First-principles data

Ir3SbTe2 (#164) by r2SCAN+D4 => formation energy 0.23 eV/atom
In7AlP8 (F-43m) by HSE => calculated band gap 1.70 eV